Compound & Case & Theory & In IAO atomic charge [e] & Intrinsic atomic orbital charge on the triethylenetetramine ligand [e] & ⟨q$_{IAO}$⟩ of the H₂O ligands [e] & max q$_{IAO}$(H) [e] \\
\hline
aqueous-phase [In(C$_{6}$H$_{18}$N$_{4}$)(H$_{2}$O)$_{2}$]3+ & distorted octahedral, singlet, ligand bound by 4 amine N; ligand, in any protonation state: triethylenetetramine & ωB97M-V/SMD//B3LYP-D4 with no outer waters & 1.51 & 1.14 & 0.18 & 0.441 \\